[DFT (PBEsol)] rhombohedral Mg2CdHg4S7 (space group R3m): lowest optical phonon at the zone centre (negative if imaginary) = 16.95 cm⁻¹
[DFT (PBEsol)] tetragonal tantalum tetratelluride (space group P4/mcc), uniaxially strained by +1.6% along [001]: lowest optical phonon at the zone centre (negative if imaginary) = 28.24 cm⁻¹
[SevenNet-l3i5 (machine-learned potential)] tetragonal Ag2InGaSe4 (space group I-42m): lowest optical phonon at the zone centre (negative if imaginary) = 34.96 cm⁻¹
[DFT (PBEsol)] MoCrB2 (space group Amm2): lowest optical phonon at the zone centre (negative if imaginary) = 243.5 cm⁻¹